Computed values

BrClGe4P2, nanosheet, +1.5% uniaxial strain in its plane, at right angles to a shortest lattice vector | DFT-PBEsol (remark: doubtful) | VBM depth below vacuum: 5.42 eV
O6Pb2TaTi in P4/mmm, +0.8% uniaxial strain along [110] | DFT-PBE (remark: doubtful) | maximum local spin moment: 0.351 Bohr magnetons
Hf2NbO8Ti in Cmm2 | PET-OMat-S (machine-learned potential) | average volume per atom: 12.1 Å^3/atom
Nb2O8TaTi in Pm, +1.6% biaxial strain in the (010) plane | SevenNet-l3i5 (machine-learned potential) | energy relative to the unstrained structure: 5.473 meV atom⁻¹ | mean biaxial stress (tension positive): 4.559 GPa
ReSe4Ti in P-6m2, on the lattice of WReSe4 | vdW-DF-cx | DOS within ~0.2 eV of EF: 0.822 states/eV per atom | maximum local spin moment: 0.000 Bohr magnetons
Ge2Ni3Zn3 in Pm | DFT-PBE | DOS within ~0.2 eV of EF: 0.386 states/eV per atom
spinel Al2CdO4 in Fd-3m | DFT-PBEsol | average volume per atom: 10.6 Å^3/atom
ordered ZnS0.5Se0.5 in P-4m2, +2.4% uniaxial strain along [001] | DFT (LDA) | average volume per atom: 20.3 Å^3/atom
Ga2GeTe4 in R-3m | r2SCAN+D3(BJ) | average volume per atom: 27.2 Å^3/atom
IrRhCo2 in R-3m | DFT-PBE | DOS within ~0.2 eV of EF: 1.441 states/eV per atom | avg. Fermi velocity vF: 3.514 10⁵ m/s | spin polarisation in the vicinity of the Fermi level: -13.55 % | maximum local spin moment: 1.569 Bohr magnetons
SSeW, nanosheet | DFT-HSE06 (remark: doubtful) | electron affinity χ: 3.79 eV
Au3In2Sb in C2/m | DFT-PBE (remark: doubtful: it includes the strain energy of another functional's geometry) | formation enthalpy: 0.00 eV atom⁻¹
CoLa2Ni in R3m, at 6 GPa | DFT-PBE | volume change: -13.88 %
CO2 in P6222, at 9 GPa | mBJ (remark: doubtful) | average electron effective mass: 1.40 m₀
ScGa3Al2N6 in P3m1 | PET-MAD-S 1.6 (machine-learned potential) | lowest optical phonon frequency at Γ (imaginary shown as negative): 68.17 1/cm
AuAgZn2 in Fm-3m, +1.6% biaxial strain in the (001) plane | DFT-PBEsol | DOS within ~0.2 eV of EF: 0.235 states/eV per atom | avg. Fermi velocity vF: 14.26 10⁵ m/s | mean biaxial stress (tension positive): 0.087 GPa